Calculated properties

When the gas-phase reaction SiI3OH → SiI2O + HI is calculated with ωB97M(2)//PBE0-D3(BJ) (remark: the same calculation in ωB97M-V missed its lab check on main-group barriers; the saddle lies below the separated products), the transition-state enthalpy relative to reactants at 298 K, one step is 225.6 kJ mol⁻¹.
We ran r2SCAN-D4//ωB97X-D3(BJ) on the gas-phase reaction HCl + Si(OCH3)(OSiH3)3 → Si(OH)(OSiH3)3 + CH3Cl (second reactant: a molecular model of a methoxy group; surface modeled: silica) (remark: not checked against measurements) and found that its enthalpy of activation at 298 K (singlet pathway, from separated reactants) is 201.1 kJ mol⁻¹.
We ran ωB97M-V//PBE0-D3(BJ) on the gas-phase reaction Sc(OtBu)3 → Sc(OH)(OtBu)2 + Me2C=CH2 (remark: not checked against measurements) and found that its H_TS − H_reactants at 298 K, single step is 267.5 kJ mol⁻¹, its one-step activation free energy at 298 K and 1 bar is 272 kJ mol⁻¹, its one-step activation free energy at 500 K and 1 bar is 275 kJ mol⁻¹ and its one-step activation free energy at 700 K and 1 bar is 278 kJ mol⁻¹.
When the metathesis reaction Ti(CH3)Cl3 + Si2H6 → TiHCl3 + CH3SiH2SiH3 in the gas phase is calculated with PW6B95-D3(BJ)//ωB97X-D3(BJ) (remark: not checked against measurements), the enthalpy of activation at 298 K (singlet pathway, from separated reactants) is 99.4 kJ mol⁻¹.
When the gas-phase protolysis ZrF4 + HCOOH → Zr(HCOO)F3 + HF is calculated with PBE0-D3(BJ)//ωB97X-D3(BJ) (remark: the same calculation in ωB97M-V missed its lab check on activation energies; the saddle lies below the separated products), the enthalpy of activation at 298 K (singlet pathway, from separated reactants) is -8.4 kJ mol⁻¹.
When the oxidative addition reaction RhCl(CO)2 + CH3CH2I → Rh(C2H5)ClI(CO)2 in the gas phase is calculated with r2SCAN-D4//ωB97X-D3(BJ) (remark: the same calculation in ωB97M-V missed its lab check on activation energies; backside and radical paths weren't searched), the enthalpy of activation at 298 K (singlet pathway, from separated reactants) is -11.4 kJ mol⁻¹.
We ran ωB97M(2)//PBE0-D3(BJ) on the gas-phase reaction Hf(NEt2)4 → HfH(NEt2)3 + EtN=CHMe (remark: not checked against measurements) and found that its H_TS − H_reactants at 298 K, single step is 165.6 kJ mol⁻¹.
We ran ωB97M-V//ωB97X-D3(BJ) (ωB97X-V for some structures) on the oxidative addition reaction Ru(C6H6) + H2O → RuH(C6H6)(OH) in the gas phase (remark: this method missed its lab check on activation energies) and found that its activation enthalpy at 298 K relative to the separated reactants on the triplet surface is 45.6 kJ mol⁻¹.
When the gas-phase reaction Sb(NHMe)3 → SbH(NHMe)2 + HN=CH2 is calculated with PBE0-D3(BJ) (remark: not checked against measurements), the H_TS − H_reactants at 298 K, single step is 190.2 kJ mol⁻¹ and the one-step activation entropy at 298 K and 1 bar is -6 J/(mol K).
When the gas-phase reaction RuCp2 + HF → RuCpF + CpH is calculated with PBE0-D3(BJ) (remark: not checked against measurements; the saddle lies below the separated products; the barrier from the reactants' complex may be much higher), the ΔH‡ (298 K), one step, relative to separated reactants is 174.3 kJ mol⁻¹ and the Eyring activation entropy of one step at 298 K and 1 bar, with separated reactants as reference is -109 J/(mol K).
When the gas-phase ligand exchange Si(CH3)3(N(CH3)2) + SiH2Cl2 → SiCl(CH3)3 + SiH2ClN(CH3)2 is calculated with r2SCAN-D4//ωB97X-D3(BJ) (remark: not checked against measurements), the enthalpy of activation at 298 K (singlet pathway, from separated reactants) is 78.0 kJ mol⁻¹.
When the gas-phase reaction AlH2(CH3) → AlH + CH4 is calculated with ωB97M(2)//PBE0-D3(BJ) (remark: the same calculation in ωB97M-V missed its lab check on main-group barriers), the transition-state enthalpy relative to reactants at 298 K, one step is 318.7 kJ mol⁻¹.
We ran ωB97M-V//ωB97X-D3(BJ) on the gas-phase reaction HfCl4 + HOSiH2OSiH2OH → Hf(OSiH2OSiH2OH)Cl3 + HCl (path: direct proton transfer from the second OH; second reactant: a molecular model of a pair of neighbouring silanols; surface modeled: silica) (remark: not checked against measurements; the saddle lies below the separated products) and found that its enthalpy of activation at 298 K (singlet pathway, from separated reactants) is -68.4 kJ mol⁻¹.
We ran ωB97M-V//PBE0-D3(BJ) on the gas-phase reaction MoO2(Me-amd)2 + NH3 → MoO2(NH2)(Me-amd) + HMe-amd (Me-amd: N,N'-dimethylacetamidinato) (remark: not checked against measurements; the saddle lies below the separated products; the barrier from the reactants' complex may be much higher) and found that its ΔH‡ (298 K), one step, relative to separated reactants is 22.3 kJ mol⁻¹, its apparent Gibbs free energy barrier of the single step at 298 K and 1 bar, relative to infinitely separated reactants is 77 kJ mol⁻¹, its apparent Gibbs free energy barrier of the single step at 500 K and 1 bar, relative to infinitely separated reactants is 114 kJ mol⁻¹ and its apparent Gibbs free energy barrier of the single step at 700 K and 1 bar, relative to infinitely separated reactants is 149 kJ mol⁻¹.
When the gas-phase reaction Zn(OMe)2 + H2S → Zn(OMe)(SH) + MeOH is calculated with ωB97M(2)//PBE0-D3(BJ) (remark: not checked against measurements; the reactants first form a complex; the barrier from the reactants' complex may be much higher), the ΔH‡ (298 K), one step, relative to separated reactants is -17.3 kJ mol⁻¹.
When the gas-phase reaction TiCl3(OiPr) → TiCl3(OH) + propene is calculated with r2SCAN-D4//PBE0-D3(BJ) (remark: not checked against measurements), the H_TS − H_reactants at 298 K, single step is 188.3 kJ mol⁻¹.